crystal; space group; case; functional; calculated band gap Eg [eV]
C₈H₈OS₂; P1̄, triclinic; +1.5% (001) biaxial strain; HISS; 3.03
Fe-Ir-Pd-Ni compound Fe₃Ir₂PdNi₆; Pmm2, orthorhombic; -; GGA-PBEsol; 0.00